First-principles data

Compound & Space group & Functional & Bulk modulus [GPa] \\
\hline
monoclinic CoY4Se3 & P2/c & r2SCAN meta-GGA & 69 \\
rhombohedral AlGeSe & R-3m & r2SCAN+D4 & 35 \\
rhombohedral MnMgBi2O6 & R3 & r2SCAN+U & 114 \\
orthorhombic Ta2Si (ditantalum silicide) & Pnma & r2SCAN meta-GGA & 221 \\
monoclinic CsCuS2O8 & C2/m & r2SCAN+U & 36 \\
NbSe7F48 & R-3 & r2SCAN meta-GGA & 6 \\
LaCu7O12 & Im-3 & r2SCAN+U & 198 \\
cubic Cu6LuO8 & Fm-3m & r2SCAN+U+rVV10 & 148 \\
orthorhombic Co2FeTb2 & Immm & r2SCAN meta-GGA & 94 \\
tau-Al3Co20B6 & - & r2SCAN meta-GGA & 213 \\
tetragonal MoSnO4 & I41md & r2SCAN meta-GGA & 230 \\
cubic GaAcO3 & Pm-3m & r2SCAN+rVV10 & 197 \\
MgCdO2 & P3m1 & r2SCAN meta-GGA & 111 \\
monoclinic ordered Ba1.875Ca0.125Cu2O3 & Cm & r2SCAN meta-GGA & 52 \\
Sc17HfB36 & R-3m & r2SCAN meta-GGA & 200 \\
tetragonal VHf5Sb2 & I4/mcm & r2SCAN meta-GGA & 113 \\